compound & space group & case & theory & result \\
\hline
GaSb & I$\bar{4}$m2, No. 119 & point defect Va$_\text{Sb}$[0], +3% biaxial strain in the (001) plane, 32-atom supercell & DFT-PBE & calculated gap between filled and empty levels 0.000 eV \\
Y3InN4 & R-3m & neutral In vacancy, under +1.2% of biaxial strain in the (0001) plane ({111} on the underlying cubic axes), 32-atom cell & DFT-PBE & mean outward shift of the defect site's first shell of neighbours 0.129 Å; largest shift of a host atom 0.130 Å \\